{"formula": "2H-MoS2", "case": "Ta dopant on a Mo site (TaMo), in the growth that favours it most", "xc": "r²SCAN+rVV10 with HSE06 band edges", "remark": "The perfect crystal gains by a distortion that a defect or a carrier set off in another calculation, so it is probably unstable at 0 K, and these numbers are for the undistorted form", "formation energy E_f of the defect with charge 0 for a Fermi level at the top of the valence band [eV]": 0.24, "formation energy E_f of the defect with charge -1 for a Fermi level at the top of the valence band [eV]": 0.33}
{"formula": "chalcopyrite Ga0.5Al0.5N", "case": "Al vacancy (VAl), in the growth that favours it most", "xc": "r²SCAN with HSE06 band edges", "formation energy E_f of the defect with charge +3 for a Fermi level at the top of the valence band [eV]": 4.55, "formation energy E_f of the defect with charge +2 for a Fermi level at the top of the valence band [eV]": 5.68, "formation energy E_f of the defect with charge -2 for a Fermi level at the top of the valence band [eV]": 11.80, "formation energy E_f of the defect with charge -3 for a Fermi level at the top of the valence band [eV]": 15.02}
{"formula": "monoclinic Rb2YScTe4", "sg": "P2/m", "case": "Sc vacancy (VSc), in the growth that favours it most", "xc": "r²SCAN+rVV10 with HSE06 band edges", "remark": "further charges may be stable", "formation energy E_f of the defect with charge +3 for a Fermi level at the top of the valence band [eV]": 2.42, "formation energy E_f of the defect with charge +2 for a Fermi level at the top of the valence band [eV]": 1.99, "formation energy E_f of the defect with charge +1 for a Fermi level at the top of the valence band [eV]": 1.84, "formation energy E_f of the defect with charge -1 for a Fermi level at the top of the valence band [eV]": 3.21, "formation energy E_f of the defect with charge -2 for a Fermi level at the top of the valence band [eV]": 3.59, "formation energy E_f of the defect with charge -3 for a Fermi level at the top of the valence band [eV]": 4.58}
{"formula": "3R-WS2", "sg": "R3m", "case": "S vacancy, site 3a at 0 0 0.42, in the growth that favours it most", "xc": "r²SCAN+rVV10 with HSE06 band edges", "formation energy E_f of the defect with charge 0 for a Fermi level at the top of the valence band [eV]": 1.86, "formation energy E_f of the defect with charge -1 for a Fermi level at the top of the valence band [eV]": 2.92, "formation energy E_f of the defect with charge -2 for a Fermi level at the top of the valence band [eV]": 4.54}
{"formula": "monoclinic YSnF7", "sg": "P2_1/c", "case": "F vacancy (VF), site 4e at 0.48 0.23 0.36, in the growth that favours it most", "xc": "r²SCAN with HSE06 band edges", "formation energy E_f of the defect with charge +1 for a Fermi level at the top of the valence band [eV]": -3.37, "formation energy E_f of the defect with charge 0 for a Fermi level at the top of the valence band [eV]": 1.70, "formation energy E_f of the defect with charge -1 for a Fermi level at the top of the valence band [eV]": 6.99}
{"formula": "zinc-blende CdS", "sg": "F-43m", "case": "interstitial Ti, in the growth that favours it most", "xc": "r²SCAN with HSE06 band edges", "remark": "further charges may be stable", "formation energy E_f of the defect with charge +4 for a Fermi level at the top of the valence band [eV]": -2.27, "formation energy E_f of the defect with charge +3 for a Fermi level at the top of the valence band [eV]": -1.71}
{"formula": "orthorhombic CdSbS2Cl", "sg": "Pnma", "case": "S on the Cl site (SCl), in the growth that favours it most", "xc": "r²SCAN with HSE06 band edges", "remark": "further charges may be stable", "formation energy E_f of the defect with charge -1 for a Fermi level at the top of the valence band [eV]": 1.56}
{"formula": "KCa4(BO3)3", "sg": "Ama2", "case": "Ca on K's site, in the growth that favours it most", "xc": "r²SCAN with HSE06 band edges", "formation energy E_f of the defect with charge +1 for a Fermi level at the top of the valence band [eV]": -3.51}